Simulation summary

- Ag2TeS2 in C2/m: r²SCAN+rVV10 magnetic moment per atom 0.00 μ_B/atom
- LiScSeS in P3m1, #156: r2SCAN ρ 3.21 g/cm3, ΔE vs. competing phases 32 meV/atom, E_coh per atom 4.67 eV per atom
- Cs2In2(Te4O10)(TeO3)2 in P-1: Meep, on r²SCAN with the gap of HSE06 metalens zone efficiency at 532 nm 23.3 %
- Sc6RhTe2 in P-62m, #189: r2SCAN (remark: the magnetic order is undecided) magnetic moment per atom 0.11 μ_B/atom
- BeCdGe2As4 in I-4, #82: Boltzmann equation in r²SCAN+rVV10 ratio of coherence conductivity κc to total lattice thermal conductivity κL at 300 K (BTE with the r2SCAN functional) 0.32 %, maximum-to-minimum directional phonon thermal conductivity ratio at 300 K from vdW-corrected r²SCAN 1.26, κ_lat along the lowest-conductivity axis (T = 300 K, r2SCAN+rVV10) 12.14 W/mK, mode-averaged phonon linewidth normalized by frequency at 300 K in r2SCAN with van der Waals corrections 0.6 %, mean κ_lat at T = 300 K obtained by solving the phonon Boltzmann equation with r2SCAN force constants 14.25 W/mK
- Mg2CdS3 in Cmc21, temperature: 300: Boltzmann equation in r²SCAN+rVV10 mean κ_lat at T = 300 K obtained by solving the phonon Boltzmann equation with r2SCAN force constants 8.27 W/mK, smallest eigenvalue of the κL tensor at 300 K (r2SCAN-BTE) 7.55 W/mK, r2SCAN Boltzmann-transport lattice thermal conductivity anisotropy (highest/lowest direction) at 300 K 1.24, average phonon linewidth-to-frequency ratio at 300 K from the Boltzmann transport equation with r2SCAN 1.12 %, ratio of coherence conductivity κc to total lattice thermal conductivity κL at 300 K (BTE with the r2SCAN functional) 1.83 %
- antiperovskite Sc3AlN, (210) facet: r2SCAN workfunction 3.28 eV
- Ni2Ge3O8 in C2/m, (001) surface: r²SCAN+U valence band maximum below the vacuum level 6.83 eV
- Ga4SnSb2Se in I-42m, #121: r²SCAN+rVV10 ρ 5.43 g/cm3, ΔE vs. competing phases 46 meV/atom, E_coh per atom 3.20 eV per atom
- TaRh4Ga3 in I4/mmm, #139: r2SCAN spin polarization of the current (negative for minority spin) 0.00 %, minimum plasma frequency over all directions 1.61 eV, largest principal plasma frequency 4.97 eV, resistivity–MFP product 11.6 10⁻¹⁶ Ω m², resistivity–mean free path product along the most favorable axis 8.1 10⁻¹⁶ Ω m², resistivity times electron mean free path along the axis where the product is largest 72.9 10⁻¹⁶ Ω m²
- ordered Mg0.75Zn0.25S in Pmn2_1, #31: r²SCAN+rVV10 magnetic moment per atom 0.00 μ_B/atom
- SnTe2 (tin ditelluride) in I-42d, #122: G0W0@r²SCAN (with r²SCAN's spin-orbit coupling added) calculated direct QP gap (G₀W₀+SOC) 0.92 eV, calculated difference between the direct and fundamental band gaps (G0W0+SOC) 0.30 eV
- Sr2CuTeO6 (strontium copper tellurate) in I4/m, #87: r²SCAN+U r2SCAN+U BTE phonon MFP at 50% thermal conductivity accumulation at 300 K 11.7 nm, four-phonon scattering fraction for heat-carrying modes at 300 K from the Boltzmann transport equation with r2SCAN+U 14.1 %, normalised phonon thermal conductivity κph/κph,bulk at grain size d = 50 nm and T = 300 K (r2SCAN+U) 74.4 %
- Y3Cu2Ga9 in Immm, #71: r2SCAN incompressibility 88 GPa
- Li2NiGa in F-43m, compare: mixture: LDA band gap calculated within the local density approximation 0.00 eV
- LiFeP in P4/nmm, #129: PBEsol formation energy per atom -0.71 eV per atom